Calculated properties

1. amorphous silicon boron oxide (B/(Si+B) = 0.07): DFT-r2SCAN (remark: a learned potential made the glass) static dielectric constant 3.69
2. a-B–N (62 at.% B and 38 at.% N, density 2.147 g/cm³): DFT-r2SCAN (remark: a learned potential made the glass) static dielectric constant 8.28
3. amorphous La36Hf35Zr29 oxynitride with 20% N: DFT-r2SCAN (remark: a learned potential made the glass) static dielectric constant 23.6
4. amorphous magnesium silicon aluminum oxide (Si/(Mg+Si+Al) = 0.32, Al/(Mg+Si+Al) = 0.3): DFT-r2SCAN (remark: a learned potential made the glass) static dielectric constant 7.56
5. a-SiBON (21.7 at.% Si, 18.5 at.% B, 37.1 at.% O and 22.7 at.% N): DFT-r2SCAN (remark: a learned potential made the glass) static dielectric constant 4.73
6. amorphous La88Ti12 oxide: DFT-r2SCAN (remark: a learned potential made the glass) static dielectric constant 26.7
7. a-SiYAlON (25.5 at.% Si, 9.5 at.% Y, 3 at.% Al, 46.5 at.% O and 15.5 at.% N): DFT-r2SCAN (remark: a learned potential made the glass) static dielectric constant 8.38
8. amorphous tantalum titanium tungsten oxide (Ti/(Ta+Ti+W) = 0.28, W/(Ta+Ti+W) = 0.15): DFT-r2SCAN (remark: a learned potential made the glass) static dielectric constant 20.0